| Crystal | Case | Method | Remark | Result |
|---|---|---|---|---|
| methylated amorphous SiO2 with 2.8 × 10¹⁴ Si-CH3/cm² and 1.4 × 10¹⁴ OH/cm² (SiOCH model) | reaction O-H* + Ru(EtCp)2 → O-Ru(EtCp)* + EtCpH (Ru(EtCp)2 = bis(ethylcyclopentadienyl)ruthenium) at a full inhibitor layer of acetic acid (bound by AcOH + OH* → C2H3O2* + H2O; 0.7 per nm²), surface cell area 1.45 nm² | r2SCAN+rVV10 | one patch of a glass that a learned potential made; the slab may have a lower form | Bader partial charge on the reacting O atom in the transition-state structure -1.45 e; Bader partial charge on the reacting H atom in the transition-state structure 0.43 e; Bader partial charge on the reacting Ru atom in the transition-state structure 0.80 e; Bader partial charge on the reacting C atom in the transition-state structure -0.19 e |
| adsorbate-free m-HfO2(001) | etch step *Hf + *OH + HBr(g) → *Hf-Br + H2O(g) (HBr turning OH into H2O; once the site has reacted with 1 HBr), 1.06 nm² supercell | r2SCAN+rVV10 | the reference surface relaxed to a lower form; the saddle covers only a later part of the step; the surface is metastable, as it has a lower form | net Bader charge on the reacting O atom at the saddle point -1.32 e; net Bader charge on the reacting Br atom at the saddle point -0.33 e; net Bader charge on the reacting H atom at the saddle point 0.34 e |
| amorphous Al2O3 with 7.2 OH per nm² | reaction O-H* + MoOF4 → O-MoOF3* + HF at a full inhibitor layer of acetylacetone (enol) (bound by Hacac + OH* → C5H7O2* + H2O; 3.6 per nm²), less one molecule per cell,, 1.11 nm² cell | r2SCAN+rVV10 | one patch of a glass that a learned potential made; the slab has a lower form | Bader partial charge on the reacting O atom in the transition-state structure -1.24 e; Bader partial charge on the reacting H atom in the transition-state structure 0.66 e; Bader partial charge on the reacting Mo atom in the transition-state structure 2.97 e; Bader partial charge on the reacting F atom in the transition-state structure -0.77 e |